Computed values

Fe3RhCo2 [Pmma], +0.8% uniaxial strain along [001] | DFT-PBE | cell parameter a: 5.784 angstrom | lattice parameter b: 2.887 angstrom | lattice constant c: 8.796 angstrom | D_calc: 8.781 g/cm^3 | average nearest-neighbor distance ⟨d_NN⟩: 2.488 angstrom | shortest Co–neighbor distance in the first coordination shell: 2.451 angstrom
trigonal ZrTaC2 [P-3m1] | DFT-PBEsol | cell parameter a: 3.218 angstrom | lattice constant c: 15.78 angstrom | D_calc: 10.43 g/cm^3 | average nearest-neighbor distance ⟨d_NN⟩: 2.263 angstrom
rhombohedral In2GaAlSb4 [R3m] | DFT-PBE | cell parameter a: 4.546 angstrom | lattice constant c: 44.59 angstrom | D_calc: 5.077 g/cm^3 | average nearest-neighbor distance ⟨d_NN⟩: 2.741 angstrom | shortest Sb–neighbor distance in the first coordination shell: 2.693 angstrom | d_max from Sb to its first coordination shell: 2.871 angstrom
orthorhombic Mg2CdZn2Te5 [Imm2], +1.5% isotropic strain within the (010) plane | DFT-r2SCAN | cell parameter a: 4.535 angstrom | lattice parameter b: 4.422 angstrom | lattice constant c: 32.40 angstrom | D_calc: 4.752 g/cm^3 | average nearest-neighbor distance ⟨d_NN⟩: 2.743 angstrom | shortest Te–neighbor distance in the first coordination shell: 2.681 angstrom
Zn8Se7Te [R3m], +0.75% uniaxial strain along [0001] | DFT-PBEsol | cell parameter a: 4.019 angstrom | lattice constant c: 79.47 angstrom | D_calc: 5.392 g/cm^3 | average nearest-neighbor distance ⟨d_NN⟩: 2.456 angstrom | shortest Se–neighbor distance in the first coordination shell: 2.433 angstrom | d_max from Se to its first coordination shell: 2.458 angstrom
monoclinic Mn2IrCo [C2/m], +3% isotropic strain within the (001) plane | DFT-PBEsol (remark: not the ground state) | cell parameter a: 8.560 angstrom | lattice parameter b: 2.637 angstrom | lattice constant c: 4.243 angstrom | D_calc: 12.79 g/cm^3 | average nearest-neighbor distance ⟨d_NN⟩: 2.455 angstrom | shortest Mn–neighbor distance in the first coordination shell: 2.411 angstrom
trigonal CdZn3S2Se2 [P3m1], +2.4% strain applied along the [1-100] axis | DFT-PBE | cell parameter a: 4.076 angstrom | lattice constant c: 13.24 angstrom | D_calc: 4.704 g/cm^3 | average nearest-neighbor distance ⟨d_NN⟩: 2.443 angstrom | shortest Se–neighbor distance in the first coordination shell: 2.471 angstrom | d_max from Se to its first coordination shell: 2.604 angstrom
orthorhombic LuMnGe2 [Cmmm] | DFT-PBE | cell parameter a: 5.388 angstrom | lattice parameter b: 18.35 angstrom | lattice constant c: 8.181 angstrom